DFT results

compound	case	method	remark	¹H isotropic hyperfine coupling constant [MHz]	¹H hyperfine interaction along the principal axis of weakest coupling [MHz]	¹H hyperfine interaction along the principal axis of second-strongest coupling [MHz]	principal ¹H hyperfine coupling constant of greatest magnitude [MHz]
non-crystalline Ga2O3	H atom (neighbours Ga at 1.58 Å (which has 2 O); nearest O at 2.26 and 2.66 Å) at an O vacancy holding one H (charge 0; as H on metal; the missing O was bonded to 2 Ga; nearest metals Ga at 1.2 Å, Ga at 2.2 Å, Ga at 3.2 Å, Ga at 3.5 Å and Ga at 3.5 Å)	r²SCAN	not checked against measurements; a learned potential made the glass; this form is never the stable one in HSE06	311	307	312	314
amorphous InGaZnO4 of low density (5.53 g/cm³)	H atom (neighbours Zn at 1.75 Å (which has 3 O), Zn at 1.82 Å (3 O); nearest O at 2.48 and 2.60 Å) at interstitial H (charge 0; as H on metal; nearest metals Zn at 1.7 Å, Zn at 1.8 Å, Ga at 3.1 Å, Zn at 3.4 Å and Ga at 3.6 Å)	r²SCAN	a learned potential made the glass; the structure isn't a minimum in HSE06; this form is never the stable one in HSE06	559	557	558	562
amorphous Ga-Zn-O with Ga:Zn = 1:1	H atom (neighbours Ga at 1.63 Å (which has 4 O), Zn at 1.86 Å (4 O); nearest O at 2.52 and 2.54 Å) at an O vacancy holding one H (charge 0; as H on metal; the missing O was bonded to 2 Ga and 1 Zn; nearest metals Zn at 1.8 Å, Ga at 1.9 Å, Zn at 2.5 Å, Ga at 2.8 Å and Ga at 3.3 Å)	LAK on r2SCAN geometries	not checked against measurements; a learned potential made the glass; this form is never the stable one in HSE06	6.6	5.5	5.6	8.8
amorphous Ga-Zn-O with Ga:Zn = 2:1	H atom (neighbours Ga at 1.68 Å (which has 4 O), Ga at 1.68 Å (4 O); nearest O at 2.39 and 2.55 Å) at an O vacancy holding one H (charge 0; as H on metal; the missing O was bonded to 3 Ga; nearest metals Ga at 1.5 Å, Ga at 2.0 Å, Ga at 2.7 Å, Zn at 2.8 Å and Zn at 3.4 Å)	r²SCAN	not checked against measurements; a learned potential made the glass; this form is never the stable one in HSE06	7.7	6.2	6.9	10.1
amorphous indium gallium zinc oxide with an atomic ratio of In:Ga:Zn = 1:3:2	H atom (neighbours Zn at 1.71 Å (which has 4 O), Zn at 1.86 Å (3 O); nearest O at 2.41 and 2.43 Å) with the most spin in its sphere at interstitial H (charge 0; as H on metal; nearest metals Zn at 1.7 Å, Zn at 1.9 Å, Zn at 2.7 Å, In at 2.8 Å and Zn at 2.8 Å)	HSE06 on r2SCAN geometries	a learned potential made the glass; this form is never the stable one in HSE06	911	909	911	914
amorphous In-Ga-O with In:Ga = 1:5	H atom (neighbours Ga at 1.61 Å (which has 4 O), Ga at 1.75 Å (4 O); nearest O at 2.38 and 2.44 Å) at an O vacancy holding one H (charge 0; as H on metal; the missing O was bonded to 3 Ga; nearest metals Ga at 1.6 Å, Ga at 1.9 Å, Ga at 2.3 Å, Ga at 3.4 Å and Ga at 3.6 Å)	LAK on r2SCAN geometries	not checked against measurements; a learned potential made the glass; this form is never the stable one in HSE06	10.9	9.4	10.1	13.3
amorphous Ga-Zn-O with Ga:Zn = 5:1	H atom (neighbours Ga at 1.57 Å (which has 3 O), Ga at 2.08 Å (4 O); nearest O at 2.53 and 2.67 Å) at an O vacancy holding one H (charge 0; as H on metal; the missing O was bonded to 3 Ga; nearest metals Ga at 1.7 Å, Ga at 2.2 Å, Ga at 2.4 Å, Ga at 3.1 Å and Zn at 3.5 Å)	HSE06 on r2SCAN geometries	not checked against measurements; a learned potential made the glass; this form is never the stable one in HSE06	114	109	111	123
amorphous indium gallium zinc oxide with an atomic ratio of In:Ga:Zn = 1:1:2	H atom (neighbours Zn at 1.67 Å (which has 3 O), In at 1.81 Å (4 O); nearest O at 2.27 and 2.60 Å) at an O vacancy holding two H (charge +1; as two H on metals; the missing O was bonded to 1 In and 3 Zn; nearest metals Zn at 1.8 Å, Zn at 2.1 Å, In at 2.1 Å, Zn at 2.6 Å and Zn at 3.5 Å)	r²SCAN	a learned potential made the glass; this form is never the stable one in HSE06	314	311	312	320
amorphous indium gallium zinc oxide with an atomic ratio of In:Ga:Zn = 1:1:4	H atom (neighbours Zn at 1.77 Å (which has 4 O), Zn at 2.02 Å (4 O), In at 2.41 Å (5 O); nearest O at 2.36 and 2.50 Å) at interstitial H (charge 0; as H on metal; nearest metals Zn at 1.8 Å, Zn at 2.0 Å, In at 2.4 Å, Zn at 2.6 Å and In at 3.0 Å)	LAK on r2SCAN geometries	a learned potential made the glass; the structure isn't a minimum in HSE06; this form is never the stable one in HSE06	563	561	562	565
amorphous In-Ga-O with In:Ga = 1:1	H atom (neighbours In at 1.77 Å (which has 4 O), In at 1.91 Å (5 O); nearest O at 2.34 and 2.67 Å) at an O vacancy holding one H (charge 0; as H on metal; the missing O was bonded to 3 In and 1 Ga; nearest metals In at 1.6 Å, Ga at 2.2 Å, In at 2.3 Å, In at 3.3 Å and Ga at 3.6 Å)	r²SCAN	not checked against measurements; a learned potential made the glass; this form is never the stable one in HSE06	14.6	13.1	13.7	16.9
amorphous indium gallium zinc oxide with an atomic ratio of In:Ga:Zn = 1:2:1	H atom (neighbours Zn at 1.60 Å (which has 4 O); nearest O at 2.30 and 2.45 Å) at interstitial H (charge 0; as H on metal; nearest metals Zn at 1.6 Å, Ga at 2.6 Å, Zn at 3.2 Å, Ga at 3.4 Å and In at 3.4 Å)	LAK on r2SCAN geometries	a learned potential made the glass; the structure isn't a minimum in HSE06; this form is never the stable one in HSE06	759	756	759	761
amorphous Ga-Zn oxide (Ga:Zn = 1:5)	H atom (neighbours Zn at 1.73 Å (which has 4 O), Zn at 1.80 Å (4 O); nearest O at 2.47 and 2.67 Å) at interstitial H (charge 0; as H on metal; nearest metals Zn at 1.7 Å, Zn at 1.8 Å, Zn at 3.0 Å, Zn at 3.2 Å and Zn at 3.3 Å)	LAK on r2SCAN geometries	a learned potential made the glass; this form is never the stable one in HSE06	567	566	567	568